{"compound": "Mo (110), bare", "system": "reaction MoO2Cl2 → MoO2Cl* + Cl* at a full inhibitor layer of 3-hexyne (bound by hexyne → C6H9* + ½ H2; 3.3 per nm²), less one molecule per cell,, cell footprint 1.54 nm², gas pressure set to 10 Pa", "method": "transition-state theory on rev-vdW-DF2//r2SCAN+rVV10", "remark": "not checked against measurements; an unconfirmed saddle; with estimated vibrations", "Arrhenius activation energy of the reaction from the adsorbed state at 400 °C [eV]": 0.53, "log10 of the rate constant from the adsorbed state in s⁻¹ at 400 °C": 9.3, "log10 of the site-normalised forward rate (s⁻¹) at 400 °C, reverse step neglected": 4.2}
{"compound": "bare (111)-oriented iridium surface", "system": "Cl atom (bonded to Ta, and to Ir of the surface; one of 4 alike) of intact adsorbed TaCl5, surface coverage 0.98 nm⁻²", "method": "PBEsol ΔSCF on r2SCAN+rVV10 geometries", "remark": "not checked against measurements", "ΔE_B(Cl 2p3/2) vs. TaCl₅(g) (Cl bound to Ta, 2.27 Å from its heavy neighbor) after adding the work function Φ of the adsorbate-free surface [eV]": -2.24}
{"compound": "gaseous RuO4", "system": "p = 10 Pa, p(N₂) = 100 Pa", "method": "unimolecular rate theory on ωB97M(2)//PBE0-D3(BJ)", "remark": "the same calculation in ωB97M-V missed its lab check on main-group rates; faster routes may be missing; the fastest channel needs a change of spin, so may be far slower", "log₁₀ k_uni,tot (s⁻¹), upper bound for one-step decomposition at T = 100 °C": -38.8, "log₁₀ k_uni,tot (s⁻¹), upper bound for one-step decomposition at T = 200 °C": -27.5, "log₁₀ k_uni,tot (s⁻¹), upper bound for one-step decomposition at T = 300 °C": -20.3, "log₁₀ k_uni,tot (s⁻¹), upper bound for one-step decomposition at T = 400 °C": -15.3}
{"compound": "V_Ga in free-standing monolayer GaS", "method": "dielectric-dependent range-separated hybrid r2SCAN", "remark": "such values missed their lab check", "(-1/-2) CTL above the VBM [eV]": 3.92, "(-1/-2) CTL below the CBM [eV]": 0.37, "(-1/-2) transition level referenced to vacuum [eV]": -3.42, "(+1/-1) CTL above the VBM [eV]": 1.43, "(+1/-1) CTL below the CBM [eV]": 2.86, "(+1/-1) transition level referenced to vacuum [eV]": -5.91}
{"compound": "polar Pca2₁ ZrO₂ containing Al on 6.25% of cation sites together with compensating O-site vacancies on 1.56% of O sites", "system": "lattice-matched to the polar phase's (111) plane under -1% biaxial strain, own minimum-energy orientation, cation disorder from a single Zr₃₀Al₂O₆₃ SQS", "method": "HSE06 on r2SCAN+rVV10 geometries", "remark": "not checked against measurements; the best-oriented polar phase is strongly distorted", "calculated bandgap energy (counting any defect levels) [eV]": 5.20}
{"compound": "gas-phase dissociative electron attachment e⁻ + ZrMeF3 → ZrF3⁻ + CH3", "method": "CCSD(T)//ωB97X-D3(BJ)", "remark": "not checked against measurements", "thermochemical threshold E_th(0 K) [eV]": 2.03}
{"compound": "interstitial O in amorphous InGaZnO4", "system": "at a site where it rests at charge 0 as a peroxide ion, with O bonded to Ga at 2.04 Å, Zn at 2.16 Å, In at 2.27 Å, and O bonded to Ga at 2.06 Å, Ga at 2.15 Å, In at 2.42 Å", "method": "r²SCAN", "remark": "a learned potential made the glass; not checked against measurements, and a related check on crystals missed; a single hole may be bound too weakly; one site in one model", "effective correlation energy U [eV]": -0.12}
{"compound": "the gas-phase dissociative ionization e⁻ + Ni(OH)2 → Ni(OH)⁺ + OH + 2 e⁻", "method": "PBE0-D3(BJ)//ωB97X-D3(BJ)", "remark": "not checked against measurements", "thermochemical threshold E_th(0 K) [eV]": 12.34}
{"compound": "wurtzite Al₀.₆₇Sc₀.₃₃N(0001) capacitor with B-terminated TiB₂(0001) electrodes under short-circuit boundary conditions", "system": "8 cation layers thick, ordered alloy with zigzag minority-cation chains, AlB₂-type TiB₂ strained to match the film, abrupt interfaces, single domain", "method": "LDA on r2SCAN+rVV10 geometries", "remark": "the same calculation in r2SCAN+rVV10 missed its lab check; the electrode is strained by up to 6.8%; an electrode reconstructed; includes any change in the interface's bonding", "change in electron Schottky barrier height on polarization reversal (P away from minus toward the electrode) [eV]": -1.28}
{"compound": "scandium-doped wurtzite AlN (25% of cation sites)", "system": "(0001) thin film under -3% biaxial strain, one quasirandom Al₃₆Sc₁₂N₄₈ supercell", "method": "r²SCAN", "remark": "the same calculation in HSE06 missed its lab check", "calculated bandgap energy (counting any defect levels) [eV]": 4.07}
{"compound": "the aqueous equilibrium [Ru(H2O)6]²⁺ + C3H4N2 ⇌ [Ru(C3H4N2)(H2O)5]²⁺ + H2O", "system": "ligand, in any protonation state: imidazole", "method": "r2SCAN-D4/SMD//B3LYP-D4 with no outer waters", "remark": "the same calculation in ωB97M-V/SMD missed its lab check; the method's mean absolute error on like measurements is 8.8 log units", "log10 of the association constant at 25 °C": 11.5}
{"compound": "pristine C54-TiSi₂(001)", "system": "reaction Mo(C6H6)2 → C12H11Mo* + H* (by C-H scission), 1.57 nm² supercell", "method": "RPBE//r2SCAN+rVV10", "remark": "not checked against measurements; a structure isn't fully relaxed; the slab has a lower form", "final-state energy with products adsorbed, relative to reactants at infinite separation [eV]": -0.82}
{"compound": "single O₂ molecule in an interstitial position in amorphous 5:1 In-Zn oxide", "system": "at a site beside a void where it rests at charge 0 as a triplet O2 molecule, with O bonded to In at 2.65 Å, and O bonded to In at 2.54 Å", "method": "DD-PBE0", "remark": "a learned potential made the glass; not checked against measurements, and a related check on crystals missed; one site in one model", "effective correlation energy U [eV]": 1.09}
{"compound": "methylated amorphous SiO2 (a model of SiOCH), with 2.8 Si-CH3 and 1.4 OH per nm²", "system": "reaction OH* + EtOH → OEt* + H2O (EtOH = ethanol), 1.45 nm² cell", "method": "r2SCAN+rVV10", "remark": "this method missed its lab check on barriers; one patch of a glass that a learned potential made; the slab may have a lower form", "surface reaction barrier starting from the adsorbed state [eV]": 1.24, "ΔE‡ relative to the separated reactants [eV]": 0.47}
{"compound": "Si", "space_group": "Fd-3m, #227", "system": "ordered alloy with boron at a site fraction x = 1/32 on the silicon sublattice, neutral Si₃₁B supercell, space group I-43m, uniaxial tension along [111], all other stress components relaxed", "method": "r²SCAN", "transverse strain ε_⊥ orthogonal to [1-10] and the load under an applied tensile strain of 1% [%]": -0.2, "transverse strain ε_⊥ orthogonal to [1-10] and the load under an applied tensile strain of 2.5% [%]": -0.5, "transverse strain ε_⊥ orthogonal to [1-10] and the load under an applied tensile strain of 5% [%]": -0.9, "transverse strain ε_⊥ orthogonal to [1-10] and the load under an applied tensile strain of 7.5% [%]": -1.2, "transverse strain ε_⊥ orthogonal to [1-10] and the load under an applied tensile strain of 10% [%]": -1.4, "transverse strain ε_⊥ orthogonal to [1-10] and the load under an applied tensile strain of 12.5% [%]": -1.6}
{"compound": "reaction of H₂O₂ with ZrF₃–OZr(OH)₃ (model compound for ZrO₂) in water that cleaves the Zr–O linkage but not the reagent's O–O bond", "system": "3 additional explicit H₂O, etchant at 1 mol L⁻¹, path starting with binding of the new group at the metal center", "method": "PBE0-D3(BJ)/SMD//B3LYP-D4", "remark": "this method missed its lab check; the metal has fewer neighbors than in many solids, so may react far more easily than its film; the metal may hold too few waters; ωB97M-V's barriers on metals are below measured ones; forms with a further bridge, which can be much lower, were left out", "largest free energy barrier at 25 °C measured from the reactants or any preceding minimum [kJ mol⁻¹]": 38.4, "log10(k_Eyring/s⁻¹) per bond at 25 °C with 1 mol/L etchant": 6.1}
{"compound": "Si–F bond-breaking reaction of SiH₂(SiH₃)–F, a cluster model for Si following halogen-based etching, with OH⁻(aq)", "system": "explicit solvation by 3 further H2O, 1 mol dm⁻³ etchant, by an associative mechanism", "method": "r2SCAN-D4/SMD//B3LYP-D4", "remark": "this method missed its lab check; no saddle was found, so a constrained structure stands in for it; in ωB97M-V/SMD it lies below a neighboring minimum, so is no barrier from that side", "relative Gibbs energy of TS1 (Si-O bond forming and H transfer, 25 °C, separated reactants taken as zero) [kJ mol⁻¹]": 31.4}
{"compound": "product complex of the gas-phase protolysis Rh(C2H4)2Cp + N2H4 → Rh(NH2NH)(C2H4)2 + CpH", "system": "multiplicity = 1", "method": "ωB97X-D3(BJ)", "S − ΣS(free reactants) at 298 K, 1 bar [J/(mol K)]": -195.5, "sum of Hirshfeld charges on the atoms of the first reactant [e]": -0.02}
{"compound": "monoclinic HfO₂", "system": "As_{Hf}, charge 0, spin 1/2, about C1 symmetry, nucleus: Hf with 7 O at 2.03 to 2.24 Å, 3.69 Å from the atom with the most spin", "method": "r2SCAN on HSE06 geometries", "remark": "this charge is never the stable one; the isotropic part lacks core polarization", "isotropic component of the ¹⁷⁷Hf hyperfine tensor [MHz]": 11.8, "dipolar ¹⁷⁷Hf hyperfine coupling constant T (A∥ = a_iso + 2T) [MHz]": 1.45}
{"compound": "α-GeTe", "space_group": "R3m", "system": "Au on Ge's site, with the pure elements as reservoirs", "method": "r2SCAN+rVV10 with HSE06 band edges", "remark": "not checked against measurements", "energy of defect formation with the Fermi level at the gap centre [eV]": 0.06, "preferred defect charge q with the electron chemical potential at mid-gap [e]": -1}
{"compound": "Ru (0001), bare", "system": "reaction [CHO2]* + HfCl4 → Cl* + [CHO2]HfCl3* at a full inhibitor layer of HCOOH (bound by HCOOH → CHO2* + ½ H2; 7.6 per nm²), less one molecule per cell,, cell footprint 1.57 nm², gas pressure set to 10 Pa", "method": "transition-state theory on r2SCAN+rVV10", "remark": "not checked against measurements; with estimated vibrations", "Arrhenius activation energy of the reaction from the adsorbed state at 250 °C [eV]": 0.36, "log10 of the pre-exponential factor for the reaction from the adsorbed state in s⁻¹ at 250 °C": 13.1, "log10 of the rate constant from the adsorbed state in s⁻¹ at 250 °C": 9.6, "log k_b (base 10, backward reaction, s⁻¹) at 250 °C": 12.4, "log10 of the site-normalised forward rate (s⁻¹) at 250 °C, reverse step neglected": 4.1}
{"compound": "Al₃O₃N glass", "system": "reaction Al-N + H2O → Al-OH + H-N of one molecule with one Al-N bond, at a 1.78 Å scissile bond chosen as representative, where the attacked aluminum has 2 O and 2 N ligands and the leaving nitrogen binds 4 Al, its other bonds at 94°, 110° and 116° to this one", "method": "r2SCAN+rVV10", "remark": "a learned potential made the glass", "calculated zone-centre energy gap of the cell prior to the molecule's arrival [eV]": 3.76, "calculated Γ-point electronic gap of the cell in the initial state (molecule in place, not yet reacted) [eV]": 3.88}
{"compound": "gas-phase dissociative ionization e⁻ + Mo(NtBu)2H2 → Mo(NtBu)2H + H⁺ + 2 e⁻", "method": "B2GP-PLYP-D3(BJ)//ωB97X-D3(BJ)", "remark": "not checked against measurements", "thermochemical threshold E_th(0 K) [eV]": 16.71}
{"compound": "pristine NiAl (110) facet", "system": "surface Ni atom (bonded to 6 Al and 4 Ni, and to Cl of the adsorbate; 0.2 Å below the adsorbate-free surface's top heavy atom; one of 2 alike) beside reacted Si2Cl6 (split into Cl5Si2 (on Ni) and Cl (on Al and Ni)), surface coverage 1.08 nm⁻²", "method": "RPBE ΔSCF on r2SCAN+rVV10 geometries", "remark": "its lab check passed, but had no case like this; other products may be lower", "Ni 2p3/2 core-level binding energy (CLBE, Fermi-level reference, aligned to one measured peak) [eV]": 852.47, "ΔBE(Ni 2p3/2) vs. the substrate peak [eV]": -0.40}
{"compound": "orthorhombic Ca1 Sn1", "space_group": "Cmcm, #63", "system": "at the r2SCAN equilibrium geometry, lattice constants ordered c < a < b", "method": "LAK + Boltzmann transport with a constant relaxation time", "remark": "the same calculation in r2SCAN missed its lab check on Hall coefficients for a constant mean free path; a component's sign depends on the scattering that is assumed", "ordinary Hall coefficient for B ∥ a and ω_cτ ≪ 1 at 295 K (R_H < 0 for electrons) [×10⁻¹⁰ m³/C]": -8.79, "ordinary low-field Hall coefficient R_H for B ∥ b at 295 K (negative for electrons) [×10⁻¹⁰ m³/C]": 8.65, "low-field ordinary R_H (295 K, H ∥ c) [×10⁻¹⁰ m³/C]": 1.39, "directional mean of the ordinary Hall coefficient for ω_cτ ≪ 1 at 295 K (R_H < 0 for electrons) [×10⁻¹⁰ m³/C]": 0.416}
{"compound": "wurtzite-type AlN(0001) capacitor with Si-terminated NiSi₂(001) electrodes at zero bias", "system": "8 cation planes thick, fluorite-type NiSi2 strained to fit the film, abrupt single-domain model, at the interface that the polarization points toward", "method": "r2SCAN+rVV10", "remark": "not checked against measurements; an electrode reconstructed", "out-of-plane separation Δz between the film's outermost cations and the electrode's terminating plane [Å]": 2.45, "vertical buckling in the electrode's terminating layer at the interface [Å]": 0.07, "Bader charge per unit area of the electrode half nearer the interface [e/nm²]": -5.58, "Bader atomic charge averaged over the film's outermost N atoms [e]": -2.39, "z(outermost N) − z(outermost cations) in the film (z pointing outward) [Å]": -0.60}
{"compound": "4H-SiC", "system": "vanadium-for-C substitution, polytype 4H, site C(k), defect charge +3, V relaxed off-site (akin to interstitial + adjacent vacancy), scattering by free carriers excluded, direction-averaged", "method": "HSE06 (partly with r2SCAN force constants) + T-matrix and Boltzmann transport", "remark": "the same calculation in r2SCAN missed its lab check on dopants that give free carriers; the defect's scattering is probably a little low; rough, as it's largely extrapolated to long waves; from a small supercell, whose images affect the defect strongly", "lattice thermal conductivity κ_L (300 K, 1e21 defects/cm³) [W/(m K)]": 60.2}
{"compound": "scission of the Si-N bond of Si(NH₂)₃-NHSi(NH₂)₃ (a Si3N4 model cluster) by OH⁻ in aqueous solution", "system": "explicit solvation by 3 further H2O, 1 mol dm⁻³ etchant, by an associative mechanism", "method": "ωB97M-V/SMD//B3LYP-D4", "remark": "this method missed its lab check", "Gibbs energy of the fourth transition state relative to the separated reactants (Si-N breaks and 2 H transfers, 25 °C) [kJ/mol]": 67.6, "G(product complex) − G(separated reactants) at 25 °C [kJ mol⁻¹]": -18.5}
{"compound": "OsI₃ + I⁻ channel of DEA to gaseous OsI₄", "method": "CCSD(T)//ωB97X-D3(BJ)", "remark": "not checked against measurements", "thermochemical threshold E_th(0 K) [eV]": -0.85}
{"compound": "CH₃C(CH)CH on Al/Sc-terminated Al₃Sc(111)", "method": "rev-vdW-DF2", "net atoms-in-molecules (AIM) charge of the adsorbate [e]": -2.09, "adsorption-induced work function shift Δφ for a surface area of 1.16 nm² per adsorbate [eV]": -0.32, "top harmonic vibrational frequency of the adsorbed species [cm^-1]": 3022}
{"compound": "cubic Al1 Os1", "space_group": "Pm-3m, #221", "system": "bound C–vacancy pair, with the vacancy on the Al site,, C adjacent to 4 Os and 1 Al, E_f(vacancy) included, reference states: C(diamond) for the solute, pure Al for the removed atom", "method": "r²SCAN", "remark": "not checked against measurements", "E_sol (no ZPE) [eV]": 4.06}
{"compound": "gaseous Hf(NH2)2(NMe2)2", "method": "PBE0-D3(BJ)", "permanent dipole moment [D]": 0.27, "HOMO energy level [eV]": -5.97, "calculated HOMO–LUMO gap [eV]": 5.61, "zero-point energy (ZPE) [kJ mol⁻¹]": 555.1, "S° at T = 298 K [J/(mol K)]": 526, "calculated harmonic wavenumber of the strongest IR absorption band [cm^-1]": 2965}